First-principles data

With rev-vdW-DF2//r²SCAN+rVV10, we obtain for the reaction [CH3S]* + Mo(CO)6 → [CH3S]Mo(CO)5* + CO at a full inhibitor layer of methanethiol (bound by MeSH → CH3S* + ½ H2; 6.2 per nm²), less one molecule per cell, on clean TiN (100) facet (1.78 nm² surface unit cell) (remark: not checked against measurements) a transition-state energy (relative to the separated reactants) of 1.30 eV, an activation barrier (from the adsorbed state) of 1.61 eV, a reaction energy (from the separated reactants to the adsorbed products) of 0.86 eV and a reaction energy (from the separated reactants to the separated products) of 0.87 eV.
Calculations on the reaction HfCl4 → HfCl3* + Cl* at a full inhibitor layer of benzoic acid (bound by PhCOOH → C7H5O2* + ½ H2; 5.4 per nm²), less one molecule per cell, on clean (111) facet of Cu (1.48 nm² surface unit cell) with r²SCAN+rVV10 (remark: not checked against measurements; the inhibitors move aside, over an unknown barrier; the top may be a constrained point on the way into the layer) yield a transition-state energy (relative to the separated reactants) of 0.64 eV and a shift of the transition-state energy by the inhibitor (inhibited less uninhibited surface, each at its best site) of 1.75 eV.
Calculations on the reaction Ru(tmm)(CO)3 → Ru(tmm)(CO)2* + CO* (Ru(tmm)(CO)3 = tricarbonyl(trimethylenemethane)ruthenium) at a full inhibitor layer of p-toluidine (bound by toluidine → C7H8N* + ½ H2; 1.9 per nm²) on clean (0001) facet of Ru (1.57 nm² surface unit cell) with r²SCAN+rVV10 (remark: not checked against measurements; from a constrained structure, not a true saddle; the inhibitors move aside, over an unknown barrier; the top may be a constrained point on the way into the layer) yield a transition-state energy (relative to the separated reactants) of 0.73 eV and a shift of the transition-state energy by the inhibitor (inhibited less uninhibited surface, each at its best site) of 4.67 eV.
With r²SCAN+rVV10, we obtain for the reaction Ta(NtBu)(NMe2)3 → Ta(NtBu)(NMe2)2* + NMe2* (Ta(NtBu)(NMe2)3 = (tert-butylimido)tris(dimethylamido)tantalum) at a full inhibitor layer of butanethiol (bound by BuSH → C4H9S* + ½ H2; 6.1 per nm²), less one molecule per cell, on clean (110) facet of W (1.48 nm² surface unit cell) (remark: not checked against measurements; from a constrained structure, not a true saddle; the reference layer relaxed to a lower form) a transition-state energy (relative to the separated reactants) of 5.46 eV, an activation barrier (from the adsorbed state) of 6.20 eV and a shift of the transition-state energy by the inhibitor (inhibited less uninhibited surface, each at its best site) of 9.78 eV.
With rev-vdW-DF2//r²SCAN+rVV10, we obtain for the reaction [C8H17O3P]H* + HfCl4 → [C8H17O3P]HfCl3* + HCl at a full inhibitor layer of octylphosphonic acid (bound by OctPO3H2 + OH* → PC8H18O3* + H2O; 4.1 per nm²), less one molecule per cell, on a-SiO2 with an OH site density of 4.1 sites/nm² (1.45 nm² surface unit cell) (remark: not checked against measurements; a higher saddle may lie on the way; from a constrained structure, not a true saddle; one patch of a glass that a learned potential made; the products lie above the transition state; the reference layer relaxed to a lower form; the slab has a lower form) a transition-state energy (relative to the separated reactants) of -0.14 eV.
With rev-vdW-DF2//r²SCAN+rVV10, we obtain for the reaction [C6H6N]* + Hf(NO3)4 → NO3* + [C6H6N]Hf(NO3)3 at a full inhibitor layer of aniline (bound by aniline + OH* → C6H6N* + H2O; 4.2 per nm²) on a-HfO2 with an OH site density of 6.7 sites/nm² (1.19 nm² surface unit cell) (remark: not checked against measurements; from a constrained structure, not a true saddle; one patch of a glass that a learned potential made; the true top may be higher) a transition-state energy (relative to the separated reactants) of 1.21 eV.